{"formula": "rutile GeO2", "sg": "P42/mnm", "case": "Tc on Ge's site, charge -1, spin 1, about D2h symmetry, nucleus: O with 3 Ge at 1.87 to 1.92 Å, 3.94 Å from the atom with the most spin, mean of 8 alike", "xc": "r²SCAN on HSE06 geometries", "remark": "in a test radical the isotropic part was over 25% off the all-electron value", "Fermi contact hyperfine coupling a_iso of ¹⁷O [MHz]": -1.59, "electron–nuclear dipolar coupling constant T for ¹⁷O (A∥ = A_iso + 2T) [MHz]": -0.27}
{"formula": "low quartz (silica)", "case": "K interstitial, charge 0, spin 1/2, about C1 symmetry, nucleus: O with 2 Si at 1.58 to 1.68 Å, 1.68 Å from the atom with the most spin", "xc": "PBEsol on HSE06 geometries", "remark": "this charge is never the stable one", "Fermi contact hyperfine coupling a_iso of ¹⁷O [MHz]": -132, "electron–nuclear dipolar coupling constant T for ¹⁷O (A∥ = A_iso + 2T) [MHz]": -13.3, "quadrupolar coupling constant χ of oxygen-17 [MHz]": -4.16, "integrated spin magnetization in the atom's Voronoi volume [electrons]": 0.103}
{"formula": "C-type yttrium oxide", "case": "complex of an Al atom occupying an Y lattice site and a Si atom occupying an Y lattice site, charge 0, spin 1/2, on the Y site with 6 O at a mean 2.28 Å and the Y site with 6 O at a mean 2.28 Å, about C1 symmetry, nucleus: O with 4 Y at 2.23 to 2.29 Å, 4.26 Å from the atom with the most spin", "xc": "DFT-HSE06", "remark": "this charge is never the stable one", "Fermi contact hyperfine coupling a_iso of ¹⁷O [MHz]": -17.2, "electron–nuclear dipolar coupling constant T for ¹⁷O (A∥ = A_iso + 2T) [MHz]": -3.36, "quadrupolar coupling constant χ of oxygen-17 [MHz]": -1.02, "quadrupole asymmetry parameter": 0.19, "integrated spin magnetization in the atom's Voronoi volume [electrons]": 0.066, "net s-electron spin within the atom's projector augmented-wave sphere [electrons]": 0.002}
{"formula": "monoclinic hafnium oxide", "sg": "P21/c", "case": "complex of a Lu atom occupying a Hf lattice site and a Nb atom occupying a Hf lattice site, charge +1, spin 1/2, about C1 symmetry, nucleus: O with 2 Hf at 2.14 to 2.16 Å and 1 Lu at 2.33 Å, with the most spin", "xc": "DD-PBE0 on HSE06 geometries", "Fermi contact hyperfine coupling a_iso of ¹⁷O [MHz]": -41.5, "electron–nuclear dipolar coupling constant T for ¹⁷O (A∥ = A_iso + 2T) [MHz]": -117, "quadrupolar coupling constant χ of oxygen-17 [MHz]": -14.0, "integrated spin magnetization in the atom's Voronoi volume [electrons]": 0.784}
{"formula": "α-alumina", "sg": "R-3c", "case": "complex of a Ga atom occupying an Al lattice site and a N atom occupying an O lattice site, charge 0, spin 1/2, about C1 symmetry, nucleus: O with 4 Al at 1.86 to 1.97 Å, 2.83 Å from the atom with the most spin", "xc": "DFT-HSE06", "Fermi contact hyperfine coupling a_iso of ¹⁷O [MHz]": -3.45, "electron–nuclear dipolar coupling constant T for ¹⁷O (A∥ = A_iso + 2T) [MHz]": -2.56, "quadrupolar coupling constant χ of oxygen-17 [MHz]": 2.36, "quadrupole asymmetry parameter": 0.55, "integrated spin magnetization in the atom's Voronoi volume [electrons]": 0.013, "net s-electron spin within the atom's projector augmented-wave sphere [electrons]": 0.001}
{"formula": "ordered Hf0.5Zr0.5O2", "sg": "Pc", "case": "Co atom occupying a Hf lattice site, polar orthorhombic phase, Hf and Zr in alternate (001) planes, charge +1, spin 1, about C1 symmetry, nucleus: O with 2 Hf at 2.01 to 2.23 Å and 1 Zr at 2.16 Å, 4.01 Å from the atom with the most spin", "xc": "PBEsol on HSE06 geometries", "remark": "a lower, rearranged state exists; the ground state is unsure; another electronic state than HSE06's", "Fermi contact hyperfine coupling a_iso of ¹⁷O [MHz]": -2.45, "electron–nuclear dipolar coupling constant T for ¹⁷O (A∥ = A_iso + 2T) [MHz]": -4.57, "quadrupolar coupling constant χ of oxygen-17 [MHz]": 1.47, "integrated spin magnetization in the atom's Voronoi volume [electrons]": 0.056}
{"formula": "magnesium oxide", "case": "Tc atom occupying a Mg lattice site, charge 0, spin 1/2, about D4h symmetry, nucleus: O with 6 Mg at 2.09 to 2.10 Å, 4.7 Å from the atom with the most spin, mean of 8 alike", "xc": "DFT-HSE06", "Fermi contact hyperfine coupling a_iso of ¹⁷O [MHz]": -0.55, "electron–nuclear dipolar coupling constant T for ¹⁷O (A∥ = A_iso + 2T) [MHz]": -0.21, "quadrupolar coupling constant χ of oxygen-17 [MHz]": -0.05, "integrated spin magnetization in the atom's Voronoi volume [electrons]": 0.001}
{"formula": "tetragonal SrTiO3", "sg": "I4/mcm", "case": "Hg on Ti's site, charge -1, spin 1/2, about C1 symmetry, nucleus: O with 1 Ti at 1.87 Å, 1 Hg at 2.12 Å and 3 Sr at 2.54 to 3.04 Å, 2.12 Å from the atom with the most spin, mean of 2 alike", "xc": "DFT-HSE06", "remark": "this charge is never the stable one; some of the distortion may be the host's own", "Fermi contact hyperfine coupling a_iso of ¹⁷O [MHz]": -56.3, "electron–nuclear dipolar coupling constant T for ¹⁷O (A∥ = A_iso + 2T) [MHz]": -24.3, "quadrupolar coupling constant χ of oxygen-17 [MHz]": -5.45, "quadrupole asymmetry parameter": 0.05, "integrated spin magnetization in the atom's Voronoi volume [electrons]": 0.144, "net s-electron spin within the atom's projector augmented-wave sphere [electrons]": 0.008}
{"formula": "rutile tin dioxide", "case": "Mo atom occupying a Sn lattice site, charge +1, spin 1/2, about D2h symmetry, nucleus: O with 1 Mo at 1.95 Å and 2 Sn at 2.15 Å, 1.95 Å from the atom with the most spin, mean of 2 alike", "xc": "DD-PBE0 on HSE06 geometries", "Fermi contact hyperfine coupling a_iso of ¹⁷O [MHz]": 2.63, "electron–nuclear dipolar coupling constant T for ¹⁷O (A∥ = A_iso + 2T) [MHz]": 1.48, "quadrupolar coupling constant χ of oxygen-17 [MHz]": 3.79, "integrated spin magnetization in the atom's Voronoi volume [electrons]": -0.010}
{"formula": "disilicon dinitride oxide", "sg": "Cmc21", "case": "complex of a B atom occupying a Si lattice site and a B atom occupying a Si lattice site, charge -1, spin 1/2, about C1 symmetry, nucleus: O with 2 Si at 1.62 to 1.63 Å, 2.82 Å from the atom with the most spin", "xc": "DD-PBE0 on HSE06 geometries", "Fermi contact hyperfine coupling a_iso of ¹⁷O [MHz]": -3.96, "electron–nuclear dipolar coupling constant T for ¹⁷O (A∥ = A_iso + 2T) [MHz]": -2.95, "quadrupolar coupling constant χ of oxygen-17 [MHz]": -5.58, "integrated spin magnetization in the atom's Voronoi volume [electrons]": 0.015}
{"formula": "m-zirconia", "case": "Fe atom occupying a Zr lattice site, charge -2, spin 2, about C1 symmetry, nucleus: O with 3 Zr at 2.09 to 2.21 Å and 1 Fe at 2.29 Å, 2.29 Å from the atom with the most spin", "xc": "PBEsol on HSE06 geometries", "Fermi contact hyperfine coupling a_iso of ¹⁷O [MHz]": -7.40, "electron–nuclear dipolar coupling constant T for ¹⁷O (A∥ = A_iso + 2T) [MHz]": -2.05, "quadrupolar coupling constant χ of oxygen-17 [MHz]": 0.57, "integrated spin magnetization in the atom's Voronoi volume [electrons]": 0.040}
{"formula": "anatase titanium dioxide", "sg": "I41/amd", "case": "Cr atom occupying a Ti lattice site, charge 0, spin 1, about C2v symmetry, nucleus: O with 2 Ti at 1.88 to 1.89 Å and 1 Cr at 2.06 Å, 2.06 Å from the atom with the most spin", "xc": "DD-PBE0 on HSE06 geometries", "Fermi contact hyperfine coupling a_iso of ¹⁷O [MHz]": 0.26, "electron–nuclear dipolar coupling constant T for ¹⁷O (A∥ = A_iso + 2T) [MHz]": -1.88, "quadrupolar coupling constant χ of oxygen-17 [MHz]": 1.76, "integrated spin magnetization in the atom's Voronoi volume [electrons]": 0.008}
{"formula": "hafnon (hafnium silicate)", "case": "complex of an Al atom occupying a Si lattice site and a Ti atom occupying a Hf lattice site, charge 0, spin 1/2, about Cs symmetry, nucleus: O with 1 Si at 1.63 Å, 1 Hf at 2.10 Å and 1 Ti at 2.26 Å, 2.7 Å from the atom with the most spin, mean of 2 alike", "xc": "DD-PBE0 on HSE06 geometries", "Fermi contact hyperfine coupling a_iso of ¹⁷O [MHz]": -4.24, "electron–nuclear dipolar coupling constant T for ¹⁷O (A∥ = A_iso + 2T) [MHz]": -3.85, "quadrupolar coupling constant χ of oxygen-17 [MHz]": 3.01, "integrated spin magnetization in the atom's Voronoi volume [electrons]": 0.019}
{"formula": "beta-Ga2O3", "sg": "C2/m", "case": "Cd on Ga's site, charge 0, spin 1/2, on the Ga site with 6 O at a mean 2.00 Å, about C1 symmetry, nucleus: O with 3 Ga at 1.85 to 2.05 Å and 1 Cd at 2.21 Å, 3.07 Å from the atom with the most spin", "xc": "r²SCAN on HSE06 geometries", "remark": "in a test radical the isotropic part was over 25% off the all-electron value", "Fermi contact hyperfine coupling a_iso of ¹⁷O [MHz]": -5.57, "electron–nuclear dipolar coupling constant T for ¹⁷O (A∥ = A_iso + 2T) [MHz]": -8.37}
{"formula": "zinc oxide", "case": "complex of an Ag atom occupying a Zn lattice site and a Mg atom occupying a Zn lattice site, charge 0, spin 1/2, about C1 symmetry, nucleus: O with 3 Zn at 1.95 to 1.96 Å and 1 Ag at 2.23 Å, 2.23 Å from the atom with the most spin", "xc": "PBEsol on HSE06 geometries", "Fermi contact hyperfine coupling a_iso of ¹⁷O [MHz]": -18.4, "electron–nuclear dipolar coupling constant T for ¹⁷O (A∥ = A_iso + 2T) [MHz]": -16.6, "quadrupolar coupling constant χ of oxygen-17 [MHz]": -1.41, "integrated spin magnetization in the atom's Voronoi volume [electrons]": 0.104}